{"formula": "cubic hafnium nitride (HfN)", "sg": "Fm-3m, #225", "case": "free-standing wire, 1.02 nm across and running along [100],, 32 atoms per unit cell, composition Hf16N16, T = 300 K, transport along the wire axis", "xc": "PBEsol + non-self-consistent spin-orbit coupling on rescaled r2SCAN geometries", "remark": "not checked against measurements", "conductance in the ballistic limit [G₀]": 10.0, "Sharvin conductance per unit area [×10¹⁵ S/m²]": 0.967, "Sharvin conductance per unit area relative to the bulk value": 0.921, "CRTA conductivity divided by the bulk value at identical τ": 0.519}
{"formula": "AlH(CH3)2Cl on the mixed aluminum/ruthenium-terminated RuAl (110) surface", "xc": "optB88-vdW//rev-vdW-DF2", "remark": "the same calculation in rev-vdW-DF2 missed its lab check; some starts fell apart, so it may be short-lived", "formation energy referenced to solid Al and gas-phase CH4, HCl and H2 [eV]": -2.01}
{"formula": "the reaction Si3H8* → SiH3SiH2SiH2* + H* on Ni/Si-terminated NiSi(111) precovered with 0.6 iPr-dad per nm²", "case": "1.54 nm² cell, iPr-dad: 1,4-diisopropyl-1,4-diazabutadiene", "xc": "harmonic transition-state theory on optB88-vdW//rev-vdW-DF2", "remark": "the same calculation in rev-vdW-DF2 missed its lab check on clean surfaces' barriers; an adsorbed state may be short-lived; getting through the layer probably has a higher barrier; no saddle, as the path falls straight to the products", "log10 k_f(200 °C) in s⁻¹": 10.5, "log10 k_f(300 °C) in s⁻¹": 10.7, "log10 k_f(400 °C) in s⁻¹": 10.8}
{"formula": "reaction Co(CH3C(O)CC(CH3)O)(acac)2* → Co(acac)2* + CH3C(O)CC(CH3)O* on Co/Si-terminated CoSi2(110)", "case": "acac: acetylacetonate", "xc": "harmonic transition-state theory on rev-vdW-DF2", "remark": "this method missed its lab check on barriers; the surface itself rearranges; the barrier may be too low, as DFT didn't follow the whole path; the saddle is mainly another motion than the bond's breaking", "base-10 logarithm of the per-site reverse rate constant in s⁻¹ at 300 °C and unit coverages": 4.0}
{"formula": "Ta(HN(CH3)2)(NH)* → Ta(NH)* + HN(CH3)2* on the N-terminated ε-TaN(10-11) surface", "xc": "harmonic transition-state theory on RPBE//rev-vdW-DF2", "log10 k_f(200 °C) in s⁻¹": 4.5, "log10 k_f(300 °C) in s⁻¹": 6.1, "log10 k_f(400 °C) in s⁻¹": 7.1, "base-10 logarithm of the per-site reverse rate constant in s⁻¹ at 300 °C and unit coverages": 4.6}
{"formula": "TS of the silylation SiH2I2(g) + SiH2Cl2(g) → SiH2ISiHCl2(g) + HI(g)", "case": "along the singlet reaction coordinate", "xc": "ωB97X-D3(BJ)", "bond-breaking Si···I distance [angstrom]": 2.88, "Mayer bond order of the breaking Si–I bond": 0.55, "bond-breaking H···Si distance [angstrom]": 1.76, "Mayer bond order of the breaking H–Si bond": 0.32, "silicon–silicon separation in the developing bond [angstrom]": 2.61, "MBO of the forming Si–Si bond": 0.46}
{"formula": "vacuum-separated Hf0.5Zr0.5O2 (100) slab containing 7 cation planes and constructed from the tetragonal structure (space group P42/nmc)", "case": "indexed with a = 3.6 Å, b = 3.6 Å, c = 5.2 Å, alternating Hf/Zr layers, no adsorbates", "xc": "r2SCAN+rVV10", "remark": "not checked against measurements; it may have no barrier to the lower form; only metastable", "layer-resolved ECoN averaged over both slab faces, cation layer 3 from the surface": 6.75, "layer-resolved ECoN averaged over both slab faces, cation layer 4 from the surface": 6.6}
{"formula": "4H-SiC", "sg": "P63mc", "case": "S on C's site next to interstitial C, 4H polytype, charge +1, spin 1/2, on the hexagonal site of C, about C1 symmetry, nucleus: Si with 4 C at 1.73 to 1.89 Å, 1.73 Å from the atom with the most spin", "xc": "HSE06 hybrid DFT", "remark": "the isotropic part lacks core polarization", "weakest principal silicon-29 hyperfine coupling [MHz]": 25.8, "intermediate-magnitude principal value of the ²⁹Si hyperfine tensor [MHz]": 26.3, "²⁹Si HF tensor principal value A_ii (largest in magnitude) [MHz]": 29.7}